Cr in an interstitial position in Al2MgO4 spinel (Fd-3m) was studied in r2SCAN with HSE06 band edges (remark: a lower state may be missing; a charge may not be stable), where its lowest stable charge equals -1 e. Within harmonic transition-state theory on rev-vdW-DF2, the loss of one H atom from adsorbed CH3C to the Al/Ni-terminated NiAl(110) surface, leaving CH2C* and H* (remark: this method missed its lab check on barriers) is found to have a log10 of the forward rate constant in s⁻¹ (200 °C) of 4.7, a log10 of the forward rate constant in s⁻¹ (300 °C) of 6.0, a log10 of the forward rate constant in s⁻¹ (400 °C) of 7.0 and a log10 of the backward rate constant in s⁻¹ (300 °C, per site at unit coverages) of 7.6. an O vacancy close to the interface between SiO2 and the underlying Si3N4 (d = 1.5 Å from interface 1 into a-SiO2, local coordination 2 × Si) was studied in HSE (remark: one site in one model; shallow levels aren't counted; includes a wider rearrangement of the stack), where its stable charge with the Fermi level at the VBM of amorphous Si3N4 equals 2 e and its stable charge with the Fermi level at the CBM of amorphous Si3N4 equals 0.00 e. Within HSE06 on r2SCAN geometries, SiGe (F-43m) with B on 3.7% of the Si sites (8.7×10²⁰ cm⁻³) (ordered alloy, periodic array of neutral dopants, at the undoped r2SCAN lattice, no spin-orbit coupling) (remark: not checked against measurements) is found to have a Fermi level below the valence band edge (undoped host with as many holes in rigid bands) of 0.323 eV and a density of states at the Fermi level (undoped host with as many holes in rigid bands) of 4.3e+21 per eV per cm³. An O atom (of a hydroxyl; neighbours Zn at 2.05 Å (which has 4 O), In at 2.10 Å (6 O), In at 2.54 Å (6 O); H at 0.971 Å; 0.97 Å from the defect) at interstitial H (charge +1; as a hydroxyl; nearest metals Zn at 2.2 Å, Zn at 2.5 Å, In at 2.6 Å, In at 2.7 Å and Ga at 2.9 Å) in amorphous InGaZnO_x (In/Ga/Zn molar ratio 5/1/6) was studied in r2SCAN with half a core hole (remark: such values missed their lab check; a learned potential made the glass), where its shift of the onset of the O K-edge absorption (relative to the same atom without the defect) equals 2.41 eV and its shift of the centroid of the O K-edge absorption (relative to the same atom without the defect) equals 1.31 eV. NO adlayer on the Rh(111) surface (A = 1.01 nm²) was studied in RPBE//rev-vdW-DF2, where its mean adsorption energy per adsorbate (negative if bound) (12.9 per nm²) equals -1.44 eV and its mean adsorption energy per adsorbate (negative if bound) (15.9 per nm²) equals -0.97 eV. C40 TaSi2 (P6422) was studied in optB88-vdW//rev-vdW-DF2, where its harmonic enthalpy of formation at 298 K equals -0.333 eV/atom. an adlayer of CH3 on Al-terminated RuAl(100) (1.07 nm² cell) was studied in optB88-vdW//rev-vdW-DF2 (remark: not checked against measurements), where its mean adsorption energy per adsorbate (negative if bound) (9.3 per nm²) equals -2.00 eV, its mean adsorption energy per adsorbate (negative if bound) (10.2 per nm²) equals -1.84 eV and its mean adsorption energy per adsorbate (negative if bound) (11.2 per nm²) equals -1.67 eV. The undissociated screw dislocation in cubic BP (F-43m) (dislocation with b = 1/2⟨110⟩ lying along ⟨110⟩, lowest-lying core structure located, periodic dipole model, 16 Å between cores) was studied in r²SCAN (remark: not checked against measurements), where its smallest bond angle (at the core) equals 86 degrees, its largest bond angle (at the core) equals 129 degrees, its lowest change in an atom's Voronoi volume from the bulk (at the core) equals -6.0 % and its highest change in an atom's Voronoi volume from the bulk (at the core) equals 11.2 %. Within rev-vdW-DF2, SiH2F on the (110) surface of tungsten is found to have a net Bader charge on the adsorbate of -0.57 e, a work function change on adsorption (one adsorbate per 1.14 nm²) of 0.22 eV and a highest harmonic wavenumber of the adsorbate of 1588 cm-1. An O atom (of a hydroxyl; neighbours In at 2.24 Å (which has 5 O), In at 2.28 Å (6 O), In at 2.40 Å (5 O); H at 0.973 Å; 0.97 Å from the defect) at interstitial H (charge -1; as a hydroxyl; nearest metals Zn at 2.4 Å, Zn at 2.6 Å, In at 2.8 Å, In at 2.8 Å and In at 2.9 Å) in glassy InGaZnO4 was studied in LAK ΔSCF on r2SCAN geometries (remark: a learned potential made the glass; it may ionize in a larger cell; metals trap two of the electrons, and in HSE06 such forms are almost never as stable as charge +1; without the cell's charged background, about 0.2 eV higher per unit of positive charge), where its core-level O 1s binding-energy shift (relative to its element's mean in the defect-free film) equals 0.97 eV. Within r2SCAN+rVV10, the reaction Ru(tmm)(CO)3 → C7H5O3Ru* + H* (by C-H scission; Ru(tmm)(CO)3 = tricarbonyl(trimethylenemethane)ruthenium) on Mo (110), bare (supercell area of 1.12 nm²) is found to have a Bader charge of the reacting Mo atom at the transition state of 0.30 e, a Bader charge of the reacting C atom at the transition state of -0.51 e and a Bader charge of the reacting H atom at the transition state of -0.15 e.